First-principles data

compound & case & method & remark & result \\
\hline
F diffusion along the Σ5 (310)[001] symmetric tilt grain boundary in bcc W & - & PBEsol & the same calculation in r2SCAN missed its lab check & substitutional fluorine energy relative to the most stable fluorine state there 0.40 eV; interstitial fluorine energy relative to the most stable fluorine state there 0.00 eV \\
F diffusion along the Σ5 (310)[001] symmetric tilt grain boundary in fcc Ir & - & PBEsol & the same calculation in r2SCAN missed its lab check & substitutional fluorine energy relative to the most stable fluorine state there 0.03 eV; relative stability of the F_Ir–V_Ir pair (energy above the most stable F state there) 1.10 eV; interstitial fluorine energy relative to the most stable fluorine state there 0.00 eV \\
F diffusion along the Σ13 (31-40)[0001] symmetric tilt grain boundary in hcp Ru & - & RPBE & the same calculation in r2SCAN missed its lab check & substitutional fluorine energy relative to the most stable fluorine state there 0.00 eV; relative stability of the F_Ru–V_Ru pair (energy above the most stable F state there) 0.86 eV; interstitial fluorine energy relative to the most stable fluorine state there 0.17 eV \\
F diffusion along the coincidence interface of W(110) with N-terminated TiN(111) & matched at 14:13 surface cells, rotated by 0.8°, TiN strained by 0.8% and -2.2% & PBEsol & the same calculation in r2SCAN missed its lab check; an idealized interface & substitutional fluorine energy relative to the most stable fluorine state there 0.00 eV; relative stability of the F_W–V_W pair (energy above the most stable F state there) 1.46 eV \\